r2SCAN + SOC gives BiScIrO6 (P-31c) an iridium orbital moment m_orb for the [0.41 0 1] spin direction of -0.002 μ_B, an oxygen orbital moment m_orb for the [0.41 0 1] spin direction of 0.010 μ_B, an iridium orbital moment m_orb for the [1 0 −0.12] spin direction of -0.009 μ_B and an oxygen orbital moment m_orb for the [1 0 −0.12] spin direction of 0.010 μ_B.
r2SCAN + SOC predicts that Sr3LaMn2Ti2O12 (R-3m) has a manganese orbital moment m_orb for the [0.50 1 −0.13] spin direction of -0.018 μ_B and an orbital magnetic moment of manganese with spins along the a axis of -0.009 μ_B.
r2SCAN + SOC predicts that LaRhIrO6 (P-31c) has an orbital moment of Ir for c-axis magnetisation of 0.044 μ_B, an orbital moment of O for c-axis magnetisation of 0.017 μ_B, an Ir orbital magnetic moment (spin quantization axis along [1 −1 0]) of 0.089 μ_B and an O orbital magnetic moment (spin quantization axis along [1 −1 0]) of 0.017 μ_B.
r2SCAN + SOC predicts that Mg2CoO4 (Fd-3m) has a Co orbital magnetic moment (spin quantization axis along [110]) of 0.042 μ_B and an orbital moment of Co for c-axis magnetisation of 0.042 μ_B.
r2SCAN + SOC predicts that VFe2Co (P4/mmm) has an orbital moment of Fe for c-axis magnetisation of 0.055 μ_B and an orbital magnetic moment of iron with spins along the a axis of 0.054 μ_B.
r2SCAN + SOC predicts that TaCrB3 (Cmcm) has a chromium orbital moment m_orb for the [0 −0.31 1] spin direction of 0.011 μ_B and an orbital magnetic moment of chromium with spins along the a axis of 0.017 μ_B.
r2SCAN + SOC predicts that CrPd6Sn (P4/mmm) has an orbital moment of Cr for c-axis magnetisation of 0.014 μ_B and an orbital magnetic moment of chromium with spins along the a axis of 0.012 μ_B.
r2SCAN + SOC predicts that Ca2Cr2N3 (C2/m) has a μ_orb of Cr (spins ∥ b) of -0.015 μ_B and a chromium orbital moment m_orb for the [−0.41 0 1] spin direction of -0.015 μ_B.
r2SCAN + SOC gives VRh5In4 (P4/mmm) an orbital magnetic moment of vanadium with spins along the a axis of 0.007 μ_B and a μ_orb of V (spins ∥ b) of 0.005 μ_B.
r2SCAN + SOC gives CrMnB2 (Amm2) an orbital magnetic moment of manganese with spins along the a axis of 0.015 μ_B and a manganese orbital moment m_orb for the [0 1 −0.13] spin direction of 0.012 μ_B.
r2SCAN + SOC predicts that La2MnNi2 (Immm) has a La orbital magnetic moment (spin quantization axis along [1 0 −3]) of -0.003 μ_B, a Mn orbital magnetic moment (spin quantization axis along [1 0 −3]) of 0.010 μ_B, a lanthanum orbital moment m_orb for the [1 0 0.09] spin direction of -0.003 μ_B and a manganese orbital moment m_orb for the [1 0 0.09] spin direction of -0.006 μ_B.
r2SCAN + SOC predicts that MnPd7As2 (I4/mmm) has an orbital moment of Mn for c-axis magnetisation of 0.014 μ_B and an orbital magnetic moment of manganese with spins along the a axis of 0.014 μ_B.
r2SCAN + SOC gives SrMnRuAs2 (I-4m2) a manganese orbital moment m_orb for the [−0.05 0 1] spin direction of 0.028 μ_B, an arsenic orbital moment m_orb for the [−0.05 0 1] spin direction of 0.004 μ_B and a μ_orb of Mn (spins ∥ b) of 0.024 μ_B.
r2SCAN + SOC predicts that YCoAg (Cmcm) has a Co orbital magnetic moment (spin quantization axis along [1 0 0]) of 0.058 μ_B.
r2SCAN + SOC predicts that TiNi4As2 (P4_2/mnm) has an orbital moment of Ti for c-axis magnetisation of 0.009 μ_B.
r2SCAN + SOC predicts that HfCoRhCu (Pmmm) has an orbital magnetic moment of hafnium with spins along the a axis of -0.011 μ_B and a μ_orb of Hf (spins ∥ b) of -0.013 μ_B.
r2SCAN + SOC gives CrCo2Ni9 (P4/mmm) an orbital moment of Cr for c-axis magnetisation of -0.004 μ_B and an orbital magnetic moment of chromium with spins along the a axis of -0.003 μ_B.
r2SCAN + SOC predicts that Mg5Co (C2/m) has a cobalt orbital moment m_orb for the [0.13 0.75 1] spin direction of 0.075 μ_B and a cobalt orbital moment m_orb for the [1 0.39 0.17] spin direction of 0.075 μ_B.
r2SCAN + SOC predicts that Y2FeNi9 (Cmmm) has an orbital magnetic moment of yttrium with spins along the a axis of -0.005 μ_B, an orbital magnetic moment of iron with spins along the a axis of 0.051 μ_B, an orbital moment of Y for c-axis magnetisation of -0.006 μ_B and an orbital moment of Fe for c-axis magnetisation of 0.055 μ_B.
r2SCAN + SOC predicts that TiCoIr2 (P4/mmm) has an orbital moment of Co for c-axis magnetisation of 0.065 μ_B and an orbital magnetic moment of cobalt with spins along the a axis of 0.050 μ_B.
r2SCAN + SOC predicts that La2Fe5Si4 (Fmmm) has an orbital magnetic moment of lanthanum with spins along the a axis of -0.001 μ_B and an orbital moment of La for c-axis magnetisation of 0.003 μ_B.
r2SCAN + SOC gives La2MnSb4 (P-4m2) an orbital moment of La for c-axis magnetisation of -0.007 μ_B, an orbital moment of Mn for c-axis magnetisation of 0.025 μ_B and an orbital magnetic moment of manganese with spins along the a axis of 0.025 μ_B.
r2SCAN + SOC predicts that Li3Mn2ScSe6 (C2/m) has a μ_orb of Mn (spins ∥ b) of 0.022 μ_B, a μ_orb of Sc (spins ∥ b) of 0.003 μ_B, a manganese orbital moment m_orb for the [1 0 0.23] spin direction of 0.021 μ_B and a scandium orbital moment m_orb for the [1 0 0.23] spin direction of 0.002 μ_B.
r2SCAN + SOC gives V2PtN (R-3m) an orbital moment of Pt for c-axis magnetisation of -0.007 μ_B.
r2SCAN + SOC gives CsBeCrS3 (Cmcm) an orbital magnetic moment of chromium with spins along the a axis of -0.019 μ_B and a μ_orb of Cr (spins ∥ b) of -0.018 μ_B.
r2SCAN + SOC gives Hf2MnGa3 (P63/mmc) a Hf orbital magnetic moment (spin quantization axis along [120]) of -0.016 μ_B, a Mn orbital magnetic moment (spin quantization axis along [120]) of 0.011 μ_B and an orbital moment of Hf for c-axis magnetisation of -0.017 μ_B.
r2SCAN + SOC predicts that Sc4Co3Au (P4/mmm) has an orbital moment of Sc for c-axis magnetisation of -0.015 μ_B, an orbital magnetic moment of scandium with spins along the a axis of -0.020 μ_B and an orbital magnetic moment of gold with spins along the a axis of 0.022 μ_B.
r2SCAN + SOC gives ScZrCo2Al (Imm2) a scandium orbital moment m_orb for the [0 0.32 1] spin direction of -0.003 μ_B, a zirconium orbital moment m_orb for the [0 0.32 1] spin direction of -0.002 μ_B, a cobalt orbital moment m_orb for the [0 0.32 1] spin direction of 0.045 μ_B, a scandium orbital moment m_orb for the [0 1 −0.15] spin direction of -0.002 μ_B, a zirconium orbital moment m_orb for the [0 1 −0.15] spin direction of -0.001 μ_B and a cobalt orbital moment m_orb for the [0 1 −0.15] spin direction of 0.039 μ_B.
r2SCAN + SOC predicts that MnSnGeO6 (P42nm) has an orbital moment of Mn for c-axis magnetisation of -0.015 μ_B and an orbital magnetic moment of manganese with spins along the a axis of -0.016 μ_B.
r2SCAN + SOC predicts that Rb2BaFeO4 (I-4) has an iron orbital moment m_orb for the [0 −0.02 1] spin direction of -0.007 μ_B, an iron orbital moment m_orb for the [1 0.03 0] spin direction of 0.015 μ_B and an oxygen orbital moment m_orb for the [1 0.03 0] spin direction of 0.002 μ_B.
r2SCAN + SOC predicts that MgMn2Au4Al (P4/mmm) has an orbital moment of Al for c-axis magnetisation of 0.000 μ_B and an orbital magnetic moment of aluminum with spins along the a axis of -0.004 μ_B.
r2SCAN + SOC predicts that Ni8RuRh2 (C2/m) has a Ru orbital magnetic moment (spin quantization axis along [4 0 −1]) of 0.049 μ_B, a Rh orbital magnetic moment (spin quantization axis along [4 0 −1]) of 0.050 μ_B, a μ_orb of Ru (spins ∥ b) of 0.044 μ_B and a μ_orb of Rh (spins ∥ b) of 0.055 μ_B.